When AuBi2Sb (R-3m, no. 166) is calculated with PBEsol (remark: without LO-TO splitting), the highest Γ-point phonon frequency is 114 cm⁻¹.